Within DFT-r2SCAN, Ca₃Ga₂ in No. 127 is found to have a B_0 of 35 GPa.
Sr2CaAlO in P4/mmm was studied in r2SCAN+rVV10, where its B_0 equals 47 GPa.
Within DFT-r2SCAN, ScInO3 in P63/mmc is found to have a B_0 of 171 GPa.
Au₃Sn₄As in No. 65 was studied in DFT-r2SCAN, where its B_0 equals 76 GPa.
Sr₄GaP₄ in No. 137 was studied in r2SCAN+rVV10, where its B_0 equals 52 GPa.
Y₄Ru₃ in No. 217 was studied in DFT-r2SCAN, where its B_0 equals 99 GPa.
Ba₅Al₂As₆ in No. 55 was studied in r2SCAN+rVV10, where its B_0 equals 42 GPa.
Within DFT-r2SCAN, La₂RhGa₃ in No. 8 is found to have a B_0 of 72 GPa.
Ba₅In₂Al₃Sn in No. 187 was studied in DFT-r2SCAN, where its B_0 equals 31 GPa.
Within DFT-r2SCAN, Ni₆Si₂B in No. 189 is found to have a B_0 of 235 GPa.
HfNiRhCu in No. 47 was studied in DFT-r2SCAN, where its B_0 equals 195 GPa.
Within DFT-r2SCAN, VW₁₄Mo in No. 65 is found to have a B_0 of 311 GPa.
Within r2SCAN+rVV10, SmYbSe₃ in No. 63 is found to have a B_0 of 67 GPa.
Within r2SCAN+U, YMn₂AlO₂(BO₃)₂ in No. 7 is found to have a B_0 of 140 GPa.
Mg₂Rh₅B₄ in No. 69 was studied in DFT-r2SCAN, where its B_0 equals 178 GPa.
Within DFT-r2SCAN, LaMg₃Rh₈ in No. 160 is found to have a B_0 of 155 GPa.
Zr2CoP in P21/m was studied in DFT-r2SCAN, where its B_0 equals 149 GPa.
Within r2SCAN+rVV10, C4H2Ag2O4 in P21/c is found to have a B_0 of 38 GPa.
La₄Mg₃Sn in No. 166 was studied in DFT-r2SCAN, where its B_0 equals 38 GPa.
CaSiO3 in C2/m was studied in DFT-r2SCAN, where its B_0 equals 87 GPa. When CaSiO3 (perovskite, Pm-3m) is measured, the bulk modulus is 246 GPa (298 K, extrapolated to zero pressure (unquenchable phase), K0' fixed at 4, XRD compression).
Eu2RuH6 in Fm-3m was studied in DFT-r2SCAN, where its B_0 equals 56 GPa.
Within DFT-r2SCAN, Sr₂IrPd₃Ge₄ in No. 115 is found to have a B_0 of 98 GPa.
Within DFT-r2SCAN, VWCr in No. 63 is found to have a B_0 of 263 GPa.
YAgSe₂ in No. 113 was studied in DFT-r2SCAN, where its B_0 equals 59 GPa.
Within DFT-r2SCAN, Pd₂Au₃In₃ in No. 189 is found to have a B_0 of 119 GPa.
Within DFT-r2SCAN, Y₃Cu₄Ge₄ in No. 71 is found to have a B_0 of 106 GPa.
Within DFT-r2SCAN, ZrRh2Ir in P4/mmm is found to have a B_0 of 249 GPa.
Within DFT-r2SCAN, Pd₄AuSe₈ in No. 216 is found to have a B_0 of 59 GPa.
Within DFT-r2SCAN, SmCuSn in P63/mmc is found to have a B_0 of 78 GPa.
Within r2SCAN+U, YNMO in No. 12 is found to have a B_0 of 181 GPa.
Within DFT-r2SCAN, Ti₆Ga₂P in No. 189 is found to have a B_0 of 139 GPa.
Sr₂Ni₅B₄ in No. 12 was studied in DFT-r2SCAN, where its B_0 equals 126 GPa.